compound  space group  system  method  average DOS within approximately ±0.2 eV of the Fermi level [states/eV per atom]
ordered Mg2IrGe0.5Si0.5(11-20) slab  P-6m2, No. 187  film thickness 4.2 Å  r2SCAN+SOC  0.576
Bi2Ni3Te2  -  (001) surface slab, around 12 Å in thickness, indices relative to the ordered structure's axes, outermost Bi exchanged for P  HISS  0.410